Simulation summary

SnBiSbS4 (I-4m2) was studied in LDA, where its lowest optical phonon at the zone centre (negative if imaginary) equals -163.1 cm⁻¹.
orthorhombic NbTa2TiO8 (Cmmm) was studied in PET-OMat-S (machine-learned potential), where its lowest optical phonon at the zone centre (negative if imaginary) equals 100.5 cm⁻¹.
trigonal Mo2WS6 (P3m1) (+1% axial strain in the [11-20] direction) was studied in PBE+D3(BJ), where its mean transverse strain equals -0.217 %.
orthorhombic InCl2 (Pnna) was studied in PBEsol, where its lowest optical phonon at the zone centre (negative if imaginary) equals 14.43 cm⁻¹.
monoclinic In2SbBi (P21/m) (+0.8% equibiaxial strain in (001)) was studied in PBEsol, where its volume equals 28.7 Å³ per atom.
Within GFN1-xTB (tight binding), Al4PAs3 (Pmm2) is found to have a bulk modulus of 69 GPa.
trigonal ordered Al0.5Ga0.5N (P3m1) was studied in HSE06@PBE, where its computed smallest direct gap equals 4.232 eV.
LaTeCl (P63mc) was studied in PET-MAD-S 1.6+D3(BJ) (machine-learned potential) (remark: without LO-TO splitting), where its top optical phonon equals 182 cm⁻¹.
Within modified Tersoff (force field), hexagonal diamond Si (P63/mmc) (+1% uniaxial strain along [1-100], other dimensions held) is found to have an energy relative to the unstrained cell of 1.231 meV/atom and a uniaxial stress, positive in tension of 1.949 GPa.
WMo3S3Te5 (Cm) (+2.4% shear strain between [010] and [001]) was studied in rVV10, where its hole mass (harmonic mean over directions) equals 1.914 m_e, its energy relative to the unstrained cell equals 2.277 meV/atom and its shear stress equals 1.286 GPa.
In3GaPAs3 (R3m) was studied in GFN1-xTB (tight binding), where its volume equals 26.2 Å³ per atom.
Within HSE06@PBE, trigonal MoW2O9 (P-3m1) is found to have a computed smallest direct gap of 2.154 eV.